Computed values

[r²SCAN] amorphous In-Ga oxide (In:Ga = 1:5), O atom (bonded to 1 In and 2 Ga; 2.60 Å from the defect) at an O vacancy (charge +2; the missing O was bonded to 2 In and 2 Ga; nearest metals Ga at 1.7 Å, Ga at 2.2 Å, In at 2.5 Å, In at 2.9 Å and Ga at 3.1 Å) (remark: not checked against measurements; a learned potential made the glass; includes a lasting rearrangement of the glass; without the cell's charged background, about 0.2 eV higher per unit of positive charge; with the core hole its sign may differ): initial-state O 1s binding-energy shift (relative to its element's mean in the defect-free film) = 0.34 eV, initial-state O 1s binding-energy shift (relative to the same atom without the defect) = 0.19 eV
[r²SCAN+rVV10//rev-vdW-DF2] step from cyclo[CCH₂CHCHCCH₂CHCH]* and O* (initial state) to cyclo[CCH₂CHCHCCHCHCH]* and OH* (final state) on the Rh(100) facet (remark: not checked against measurements): reaction energy (each species adsorbed separately) = -0.15 eV
[HSE06 on r²SCAN+rVV10 geometries] polar orthorhombic (Pca21) Hf0.5Zr0.5O2 with Sc on 12.5% of the cation sites and compensating vacancies on 3.12% of the O sites, clamped to the polar phase's (001) plane at 0% biaxial strain, in its own lowest orientation, one quasi-random Hf14Zr14Sc4O62 cell (remark: not checked against measurements): energy relative to the polar Pca21 film = 0.0 meV per formula unit
[DD-r²SCAN] 4H-carborundum, pair made of a vanadium-for-silicon substitution and the carbon vacancy, lowest-energy configuration for each charge state (remark: not checked against measurements): relaxation volume (charge +1, Fermi level at the valence band top) = 0.4 Å³, relaxation volume (charge +1, Fermi level at the conduction band bottom) = 0.8 Å³, slope of the formation energy with tensile biaxial strain in the (001) plane (charge +1, Fermi level at the valence band top) = -70 meV/%, slope of the formation energy with tensile strain under uniaxial stress along [100] (charge +1, Fermi level at the valence band top) = -28 meV/%
[r²SCAN] ferroelectric orthorhombic hafnium dioxide, nitrogen-for-oxygen substitution, 4-fold Hf-coordinated O site, mean distance 2.18 Å, total magnetic moment 0 μB for q = +5 and 1 μB for q = +4, metastable configuration for q = +4 (remark: it has rearranged away from the named sites; one charge is never the lowest (negative U); an unsure charge correction; one vibration describes it poorly; a lower structure may be missing; such values missed their lab check): effective phonon energy (charge +5, along the +5/+4 configuration coordinate) = 50 meV, Huang Rhys factor (charge +4, from the geometry of charge +5) = 120, effective phonon energy (charge +4, along the +5/+4 configuration coordinate) = 34 meV
[r²SCAN] amorphous In-Zn oxide (In:Zn = 1:5), O atom (bonded to 4 Zn; 3.89 Å from the defect) at an O vacancy (charge 0; the missing O was bonded to 2 In and 2 Zn; nearest metals Zn at 1.7 Å, In at 1.9 Å, In at 2.3 Å, Zn at 2.3 Å and Zn at 2.9 Å) (remark: not checked against measurements; a learned potential made the glass; it may ionize in a larger cell; with the core hole its sign may differ): initial-state O 1s binding-energy shift (relative to its element's mean in the defect-free film) = 0.10 eV, initial-state O 1s binding-energy shift (relative to the same atom without the defect) = 0.04 eV
[rev-vdW-DF2] bare Ag(111) substrate, ordered monolayer of the carboxylic acid C12H25NO2 (R-COOH → RCOO* + ½ H2, R = 11-aminoundecyl), molecules packed at 5.56 per nm², 2 to a cell (remark: not checked against measurements): reaction energy per molecule (from the uncoated surface and the gas, negative if favourable) = -1.27 eV, reaction energy per area (from the uncoated surface and the gas, negative if favourable) = -7.1 eV/nm², work function of the uncoated surface = 4.77 eV
[HSE06 ΔSCF on r²SCAN+rVV10 geometries] adsorbate-free wurtzite-type ZnO(101̄0), surface Zn atom (bonded to 3 O, and to F of the adsorbate; level with the adsorbate-free surface's top heavy atom) beside intact adsorbed MoF6, surface coverage 0.75 nm⁻² (remark: its lab check passed, but had no case like this; at best metastable, as a reacted form is lower; a bond of the surface opens): core-level Zn 2p3/2 binding-energy shift (relative to the substrate's own line) = 0.85 eV